DFT results

Compound & Symmetry & Case & Functional & Remark & Result \\
\hline
CoSi$_{2}$ & Fm$\bar{3}$m, No. 225 & one P atom captured by the Si monovacancy & PBEsol on rescaled r2SCAN geometries & not checked against measurements & log10 of the vacancy concentration per host atom required to trap 50% of the P at 100 °C -47.0; log10 of the vacancy concentration per host atom required to trap 50% of the P at 400 °C -25.9; log10 of the vacancy concentration per host atom required to trap 50% of the P at 800 °C -16.1 \\
bare monoclinic ZrO2(-111) & - & Cl atom (bonded to 2 Zr of the surface) of reacted SOCl2 (split into ClOS (on O and Zr) and Cl (on Zr)), coverage 0.75 per nm² & r2SCAN ΔSCF on r2SCAN+rVV10 geometries & its lab check passed, but had no case like this; other products may be lower & Cl 2p3/2 binding energy (referenced to the vacuum level of the adsorbate-free surface, calibrated to one measured line) 203.32 eV \\
isolated slab with 8 metal-atom layers built from bulk ferroelectric Pca21 Hf$_{0.5}$Zr$_{0.5}$O$_{2}$ in the (011) orientation & - & spontaneous polarization along c, Hf and Zr on alternating atomic planes, 2:1 F-for-O exchange, 3 O replaced per 37 Å² of each surface & r2SCAN+rVV10 & not checked against measurements; includes the effect of the field from its faces' net charge; the bare film is only metastable & surface reaction energy for HF on the bare film, per O swapped for 2 F with H$_{2}$O eliminated (negative if downhill) -2.175 eV \\
Zn2SnO4 & P4122 & interstitial B, in the growth that favours it most, with chemical potentials relative to the elements of -2.44 eV for B & r2SCAN with HSE06 band edges & a lower state may be missing; not checked against measurements & formation energy at the VBM for charge state +3 -5.06 eV; defect formation energy E^f for a mid-gap Fermi level -0.15 eV \\
GaP (space group F-43m) doped with O to 1.5×10²¹ cm⁻³ (6.25% substitution of P) & - & neutral dopants arranged periodically, cell fixed to the undoped r2SCAN cell & r2SCAN meta-GGA & not checked against measurements & mean stress-free linear lattice strain -0.788 %; relative change in lattice parameter per unit dopant concentration -5.11 Å3; calculated energy gap change attributable purely to doping-induced lattice strain -0.040 eV \\
β-Si$_{3}$N$_{4}$(0001) with 6.0 × 10¹⁴ NH$_{2}$/cm² and 6.0 × 10¹⁴ NH/cm² & - & etch step (*N)2(*NH)Sn(NH2) + HCl(g) → (*N)2(*NH)SnCl + NH3(g) (HCl replacing NH2; Sn in place of the reacting Si atom), simulation cell of 1.50 nm² & transition-state theory on RPBE//r2SCAN+rVV10 & r2SCAN+rVV10 missed its lab check on barriers; a higher saddle may lie on the way; the saddle covers only a later part of the step & log₁₀ k at 25 °C (barrier crossing from the start of the path, k in s⁻¹) 11.4 \\
polar o-HfO$_{2}$ with 6.25% of the cations replaced by Y and 1.56% of the O sites left vacant as compensation & - & (001) film, +1% biaxial strain, Hf$_{30}$Y$_{2}$O$_{63}$ SQS cell, homogeneous polarization switching via Pbcm with O crossing the cation planes & DFT-LDA & the same calculation in r2SCAN+rVV10 missed its lab check; real films switch at far lower fields & intrinsic coercive field from the maximum slope of the switching path, forward 18.6 MV/cm; intrinsic coercive field from the maximum slope of the switching path, backward 18.0 MV/cm \\
N$_{2}$O on the 2×1 Ge(100) surface, each dimer half OH- and half H-terminated, with the OH ends all on one side of the row & - & coverage 0.78 per nm², reacted: split into N2 (unbound) and O (on Ge), 1 N-O bond opened & r2SCAN+rVV10 & not checked against measurements; other products may be lower & E$_{ads}$ for reactive adsorption from the gas phase (negative if exothermic) -3.29 eV \\
the reactant complex of the gas-phase protolysis Ti(CH3)Cl3 + N2H4 → Ti(NH2NH)Cl3 + CH4 & - & singlet & r2SCAN-D4//ωB97X-D3(BJ) & not checked against measurements & ΔH_298 with respect to the isolated reactants -72.3 kJ/mol \\
isolated slab with 6 metal-atom layers built from bulk ferroelectric Pca21 HfO$_{2}$ in the (111) orientation & - & c-polarized, +P face with 1 extra OH⁻ and −P face with 1 extra H⁺, doped 2 La for Hf with 1 O vacancy per 45 Å² cell, dopants central & r2SCAN+rVV10 & not checked against measurements & mean CN_eff(La) 7.85; average nearest-neighbor bond length of La 2.451 Å; mean Bader charge q$_{B}$ of lanthanum 2.14 e; La–La NN distance 3.49 Å; min. V_O–La spacing 3.36 Å; average change in bond vectors far from the dopants 0.08 Å \\
clean amorphous Al$_{2}$O$_{3}$ with adsorbed OH & - & intact molecule, surface coverage 0.90 nm^-2 & rev-vdW-DF2//r2SCAN+rVV10 & not checked against measurements; one small patch, and a learned potential made the glass; a bond of the surface opens & ΔE$_{ads}$ (negative means binding) -2.33 eV \\
amorphous Y2Si2O7 & - & reaction Si-O + HF → Si-F + H-O of one molecule with one Si-O bond, at one 1.57 Å bond picked for a low transition state, with the attacked Si bonded to 4 O, and the leaving O to 1 Si and 2 Y at angles of 125° and 140° to the bond & transition-state theory on r2SCAN+rVV10 & not checked against measurements; a learned potential made the glass; other bonds change too; the search is unsure in glasses with a metal; the highest of 2 saddles; the attacked bond doesn't fully break; no tunnelling or back reaction & lg r at 400 °C (reaction frequency r per bond in s⁻¹, gas uptake equilibrated at 1 bar) 5.4; lg r at 900 °C (reaction frequency r per bond in s⁻¹, gas uptake equilibrated at 1 bar) 5.4 \\